First-principles data

KNp6O18 [P1], 237Np Mössbauer spectrum by r2SCAN meta-GGA => average isomer shift relative to NpAl2 -52 mm/s